DFT results

Task: estimate the HSE06+D3 result for cinnabar (HgS) in P3221 (-1.5% biaxial strain in the (11-20) plane).
Answer: E(ε) − E(0) 1.575 meV atom⁻¹ and avg. in-plane stress (+ = tension) -0.604 GPa

Task: estimate the SevenNet-l3i5 (machine-learned potential) result for trigonal Hg3Mg5S7Se in P3m1 (ε_biax = -1% in the (0001) plane).
Answer: E(ε) − E(0) 1.391 meV atom⁻¹ and avg. in-plane stress (+ = tension) -0.896 GPa